Formula, Symmetry, Theory, Result
monoclinic Ca6SSe5, No. 12, r²SCAN+rVV10, rms displacement along one axis at 298 K (Ca) 0.094 Å; rms displacement along one axis at 298 K (Se) 0.088 Å; rms displacement along one axis at 298 K (S) 0.091 Å
orthorhombic HfO2, No. 61, r2SCAN, percent change of axes for 1 percent of volume (a) 0.15; percent change of axes for 1 percent of volume (b) 0.48; percent change of axes for 1 percent of volume (c) 0.37